LuSi₂NbO₈ [I4̄, no. 82] by HSE06 -> calculated lowest direct bandgap 4.319 eV
NaYOsH6 [F-43m] by r²SCAN -> calculated lowest direct bandgap 3.261 eV
Cu₂Al₂SeS₃ [C2, no. 5], uniaxial strain ε = +2% along [010] by HSE06 -> calculated lowest direct bandgap 2.812 eV, E_strain 1.461 meV per atom, uniaxial stress (+ tensile, − compressive) 1.222 GPa
Ti₂Pt₂GeSi [P4̄m2, no. 115], -2.4% (001) biaxial strain by TPSS -> calculated lowest direct bandgap 0.834 eV
Ba₃BeN₂Se [P4/mmm, no. 123] by HSE06 -> calculated lowest direct bandgap 0.828 eV
AgTlSnCl₅F [P1, no. 1] by HSE06 -> calculated lowest direct bandgap 3.797 eV
InGaAlSb3 [Imm2] by r²SCAN -> calculated lowest direct bandgap 0.580 eV
Ga4Al2BAs7 [R3m], on the lattice of Ga4Al2BP7 by LDA -> calculated lowest direct bandgap 0.284 eV
NiAs-type MgSe by LAK -> calculated lowest direct bandgap 3.694 eV [experimental value: MgSe (zinc blende, F-43m): band gap = 4.05 eV (300 K)]
LaAlTa₂O₈ [Cmmm, no. 65] by MS1 -> calculated lowest direct bandgap 2.933 eV
AcF2I [P-3m1], -2.4% uniaxial strain along [1-100] by LDA -> calculated lowest direct bandgap 4.079 eV
Si₂CGe [I4̄2d, no. 122], -2.25% (001) biaxial strain by r2SCAN0 -> calculated lowest direct bandgap 2.143 eV